titanium tin carbide MAX phase (P6₃/mmc) / PBEsol / electron-phonon resistivity at 300 K along the direction of highest conductivity: 10.78 μΩ cm / maximum-to-minimum directional resistivity ratio: 2.28 / resistivity due to phonon scattering at 77 K, calculated with Ziman's formula: 1.30 μΩ cm / temperature coefficient of resistivity (TCR) due to electron-phonon scattering at 300 K: 0.422 % per K / τ_Drude(300 K): 18.1 fs / Drude plasma frequency ωp from PBEsol: 4.52 eV
NaPbF3 (R3c) / G0W0 with spin-orbit coupling / theoretical energy band gap: 7.0 eV
Bi₃Se₄ (R-3m) / r2SCAN / root-mean-square Fermi speed ⟨v_F²⟩^(1/2): 5.24 10⁵ m/s / ratio of the second-smallest to the smallest plasma frequency: 2.9
Y₆B₇F₆ (Amm2) / r²SCAN+rVV10, for the best-conducting or the mean polarisation / first plasmon energy Ep (best-conducting or mean polarisation): 1.97 eV
LuSbO₃ (R-3) / r²SCAN+rVV10 / ΔEf: -2.6 eV per atom
Ag₇Mg (P4/mmm) / r2SCAN / ρ_calc: 9.26 g/cm^3 / E_hull (compound itself excluded from the hull): 26 meV/atom / E_coh per atom: 2.76 eV per atom / density of states at the Fermi energy: 0.26 per eV per atom
Ru₃ThSi₂ (P6/mmm), wavelength: 633, thickness: 10 / PBE / chroma C*: 6 / flat-surface solar absorptance: 40 % / light transmittance τv of a layer of thickness 10 nm under daylight illumination: 25 % / width of the photon-energy range with indefinite permittivity: 0.00 eV / 633 nm reflectivity contrast between light polarizations: 6 points / volume-normalized absorption cross-section of a small spherical particle in water, averaged over λ = 400–700 nm: 15.3 μm² per μm³
AuFe₃N (Pm-3m) / phonons alone in PBEsol, with the spins held in order, at 300 K / electron-phonon resistivity ρe-ph at T = 300 K: 32.95 μΩ cm / mean free path of conduction electrons at 300 K limited by lattice vibrations alone: 9.2 nm
hexagonal barium zirconium selenide / r²SCAN+rVV10 / net magnetic moment μ: 0.0 Bohr magnetons per atom
Al₂Pd₂Ca (I4/mmm) / PBEsol / ΔEf: -0.7 eV per atom
Na2ZnNCl (P4/mmm) / r²SCAN+rVV10 / theoretical energy band gap: 1.4 eV
Li2BiO2(OH) (P21/m) / HSE06 / theoretical Eg (direct): 1.97 eV